Q: What does r2SCAN+SOC give for Zr$_4$Hf$_2$B$_3$C [C2, No. 5]?
A: The DOS within ~0.2 eV of E$_F$ is 0.506 states/eV per atom.

Task: estimate the WC result for Fe$_2$Ni$_3$Cu intermetallic [P4/mmm, No. 123].
Answer: DOS within ~0.2 eV of E$_F$ 0.753 states/eV per atom, near-E$_F$ spin polarization -34.70 % and maximum atom-resolved spin moment 2.509 Bohr magnetons

Task: estimate the LDA result for Ga$_3$BP$_3$Sb [P3m1, No. 156].
Answer: DOS within ~0.2 eV of E$_F$ 0.146 states/eV per atom

Task: estimate the AM05 result for Mn$_3$TaGe$_2$C$_2$ [P3m1, No. 156].
Answer: DOS within ~0.2 eV of E$_F$ 0.479 states/eV per atom, near-E$_F$ spin polarization -23.76 % and maximum atom-resolved spin moment 2.002 Bohr magnetons

Task: estimate the r²SCAN result for LaYGaAl intermetallic [Amm2, No. 38].
Answer: DOS within ~0.2 eV of E$_F$ 0.688 states/eV per atom, average Fermi velocity 2.520 10⁵ m/s, direction-averaged ω$_p$ 2.244 eV and ρ × λ (directional average) 28.27 10⁻¹⁶ Ω m²

Q: What does PBEsol give for the tungsten tantalum carbide W$_3$Ta$_2$C$_5$ [P$\bar{6}$m2, No. 187] (on the lattice of W3Mo2C5)?
A: The DOS within ~0.2 eV of E$_F$ is 0.392 states/eV per atom.

Q: What does optB88-vdW give for ordered Ba$_{0.5}$Ca$_{0.5}$CuGa [P$\bar{3}$m1, No. 164]?
A: The DOS within ~0.2 eV of E$_F$ is 0.805 states/eV per atom.

Task: estimate the LDA result for TaCo$_2$Ga intermetallic [Fm$\bar{3}$m, No. 225] (-1.2% biaxial strain in the (001) plane).
Answer: DOS within ~0.2 eV of E$_F$ 0.884 states/eV per atom, average Fermi velocity 2.175 10⁵ m/s, near-E$_F$ spin polarization -8.28 % and maximum atom-resolved spin moment 0.675 Bohr magnetons

Task: estimate the HSE06 result for TaGeSi [Fdd2, No. 43].
Answer: DOS within ~0.2 eV of E$_F$ 0.195 states/eV per atom

Task: estimate the rSCAN result for Mo$_2$PtCu intermetallic [Pmm2, No. 25].
Answer: DOS within ~0.2 eV of E$_F$ 0.551 states/eV per atom and average Fermi velocity 4.121 10⁵ m/s

Q: What does HSE06 give for SbTe5 [P2/m] (remark: doubtful: the k-mesh, or the interpolation on it, may be too coarse)?
A: The DOS within ~0.2 eV of E$_F$ is 0.368 states/eV per atom.

Q: What does HSE06 give for the calcium iridium gallium silicide CaIrGaSi [R3m, No. 160]?
A: The DOS within ~0.2 eV of E$_F$ is 0.410 states/eV per atom and the average Fermi velocity is 7.396 10⁵ m/s.

Q: What does vdW-DF-cx give for the calcium platinum boride CaPt$_6$B$_2$ [P6/mmm, No. 191]?
A: The DOS within ~0.2 eV of E$_F$ is 0.285 states/eV per atom.

Q: What does LDA give for AlGa$_2$N$_2$P [P3m1, No. 156]?
A: The DOS within ~0.2 eV of E$_F$ is 0.085 states/eV per atom.

Q: What does LDA give for the barium zinc germanide BaZnGe$_3$ [I4mm, No. 107]?
A: The DOS within ~0.2 eV of E$_F$ is 0.296 states/eV per atom.

Task: estimate the MS-B86bl result for SrAuCuGe2 [I-4m2] (+0.75% biaxial strain in the (001) plane).
Answer: DOS within ~0.2 eV of E$_F$ 0.314 states/eV per atom, strain-induced change in total energy 0.607 meV/atom and average in-plane normal stress (+ tensile, − compressive) 0.916 GPa

Q: What does HSE03+SOC give for WRuAl$_2$ intermetallic [Ama2, No. 40] (remark: doubtful)?
A: The DOS within ~0.2 eV of E$_F$ is 0.386 states/eV per atom.

Q: What does HSE06 give for CoNi$_3$Ag$_2$ intermetallic [P2/m, No. 10] (on the lattice of CoNi3Cu2)?
A: The DOS within ~0.2 eV of E$_F$ is 0.268 states/eV per atom, the near-E$_F$ spin polarization is -15.23 % and the maximum atom-resolved spin moment is 2.231 Bohr magnetons.

Q: What does r²SCAN give for CaMgAgGa intermetallic [F$\bar{4}$3m, No. 216]?
A: The DOS within ~0.2 eV of E$_F$ is 0.445 states/eV per atom, the average Fermi velocity is 7.598 10⁵ m/s, the direction-averaged ω$_p$ is 5.777 eV and the ρ × λ (directional average) is 11.85 10⁻¹⁶ Ω m².

Task: estimate the r²SCAN result for ordered W$_{0.5}$Mo$_{0.5}$Si [Imm2, No. 44].
Answer: DOS within ~0.2 eV of E$_F$ 0.344 states/eV per atom, average Fermi velocity 4.687 10⁵ m/s, direction-averaged ω$_p$ 3.842 eV and ρ × λ (directional average) 17.05 10⁻¹⁶ Ω m²

Q: What does vdW-DF-C09 give for Hf2WCu [P4/mmm]?
A: The DOS within ~0.2 eV of E$_F$ is 0.879 states/eV per atom and the average Fermi velocity is 4.057 10⁵ m/s.

Q: What does HSE06 give for CsRbZn2Bi2 [P4mm]?
A: The DOS within ~0.2 eV of E$_F$ is 0.123 states/eV per atom.

Q: What does r²SCAN give for CoSn$_2$ intermetallic [I4/mcm, No. 140] (+3% uniaxial strain along [110], other dimensions held)?
A: The DOS within ~0.2 eV of E$_F$ is 0.460 states/eV per atom, the strain-induced change in total energy is 10.25 meV/atom and the uniaxial stress (+ tensile, − compressive) is 5.819 GPa.

Task: estimate the rSCAN result for L12 Ni$_3$Ge [Pm$\bar{3}$m, No. 221].
Answer: DOS within ~0.2 eV of E$_F$ 0.576 states/eV per atom and average Fermi velocity 1.507 10⁵ m/s